We ran PBEsol+U on DyHgPb (F-43m, #216) and found that its magnetic moment is 1.53 μ_B/atom. When AgFe2SbTe4 (Aem2, #39) (+1.2% biaxial strain in the (001) plane) is calculated with GGA-PBEsol, the D(E) averaged from about 0.4 eV below to about 0.4 eV above EF is 0.792 states/eV per atom, the near-EF spin polarization is 4.11 %, the max. atomic spin moment ms is 2.694 Bohr magnetons, the total energy per atom referenced to zero strain is 1.033 meV atom⁻¹ and the half-trace of the in-plane stress tensor (compression negative) is 0.445 GPa. We ran HSE on Mg3V2O8 (R-3m) and found that its enthalpy of formation is -2.58 eV per atom. We ran PET-OMAD-S+D3(BJ) (machine-learned potential) on GaAlS3 (Cmc2_1, #36) and found that its GH is 30.43 GPa, its aggregate Young's modulus Y (VRH) is 76.70 GPa and its polycrystalline Poisson's ratio ν (Hill average) is 0.260.